Calculated properties

DFT-r2SCAN run on W5Mo(100) surface (#12), 4.7 Å film finished: surface energy = 4.52 J/m²
DFT-HSE06 run on LaRuSbO6 (P312), (11-20) surface, 7.9 Å film finished: surface energy = 1.24 J/m²
DFT-PBEsol run on Ir3CuAl4 (P4/mmm), (110) surface, 6.3 Å film finished: surface energy = 2.00 J/m²
DFT-PBEsol run on CsRb4I5 (R-3m), (11-20) surface, 5.2 Å film finished: surface energy = 0.15 J/m²
WC run on TiFe2Rh(110) surface (#216), 8.3 Å film (remark: doubtful: it includes the strain energy of another functional's geometry) finished: surface energy = 2.44 J/m²
DFT-HSE06 run on V4AuC2S (P-6m2), (11-20) surface, 7.5 Å film (remark: doubtful: it includes the strain energy of another functional's geometry) finished: surface energy = 2.24 J/m²
DFT-r2SCAN run on Cs2Ga2As2O(110) surface (#12), 3.8 Å film finished: surface energy = 0.28 J/m²
BEEF-vdW run on YPt2GaSi(100) surface (#129), 4.1 Å film (remark: doubtful: it includes the strain energy of another functional's geometry) finished: surface energy = 1.26 J/m²
DFT-PBEsol run on RuCuGa2(110) surface (#123), 8.8 Å film finished: surface energy = 1.31 J/m²
SG4 run on PdTl2(101) surface (#140), 8.7 Å film (remark: doubtful: it includes the strain energy of another functional's geometry) finished: surface energy = 0.66 J/m²
PET-OMAD-S (machine-learned potential) run on TiNb(110) surface (#139), 8.2 Å film finished: surface energy = 1.98 J/m²
DFT-r2SCAN run on AlB2-type MgB2 (P6/mmm), (10-11) surface, 12.7 Å film finished: surface energy = 1.90 J/m²
HSEsol run on Fe2PdNi (I4/mmm), (100) surface, 9.0 Å film (remark: doubtful: it includes the strain energy of another functional's geometry) finished: surface energy = 2.11 J/m²
r2SCAN+D4+SOC run on MgCd2S2Te(11-20) surface (#156), 6.4 Å film (remark: doubtful: it includes the strain energy of another functional's geometry) finished: surface energy = 0.47 J/m²
DFT-PBEsol run on Pd2In(110) surface (#12), 11.1 Å film finished: surface energy = 1.59 J/m²
DFT-HSE06 run on GdCuCd (P-62m), (10-10) surface, 6.4 Å film (remark: doubtful: it includes the strain energy of another functional's geometry) finished: surface energy = 1.27 J/m²